DFT results

Calculations on GeBiSbTe4 in Cm, No. 8 with rev-vdW-DF2 yield an atomic volume of 32 Å3/atom.

With MVS, we obtain for Ti6RuAlC4 in P-6m2, No. 187 a density of states within about 0.4 eV of the Fermi energy of 0.361 states/eV per atom.

Calculations on La4Al2O in I4/mmm, No. 139 with HISS yield a density of states within about 0.4 eV of the Fermi energy of 0.568 states/eV per atom.

With SevenNet-0 (machine-learned potential), we obtain for Zn4SiGeO8 in I-4, No. 82 an atomic volume of 12 Å3/atom.